First-principles data

When Si on Hf's site near the interface of monoclinic HfO2(001) on amorphous SiO2 (0.4 Å from interface 2 on the m-HfO2 side, 7-fold O-coordinated site) is calculated with HISS (remark: one site in one model; a metastable level in HSE06; includes a wider rearrangement of the stack; involves a charge at which the stack's own anions bond to each other; the same calculation in HSE06 missed its lab check), the trap level Et(+2/+1) above EV of monoclinic HfO2 is 2.14 eV.